r2SCAN+rVV10 run on Cu2GaTe4Zn (I-42m) finished: magnetic moment = 0.00 μB per atom
r2SCAN+rVV10 run on In2MgP4Si (I-4) finished: magnetic moment = 0.00 μB per atom